Calculated properties

Within DFT-PBEsol, diffusion of rhenium in bulk rhodium (remark: the same calculation in r2SCAN missed its lab check; not relaxed in its magnetic state) is found to have an energy of the Re_Rh–V_Rh pair relative to the most stable Re state there of 1.99 eV.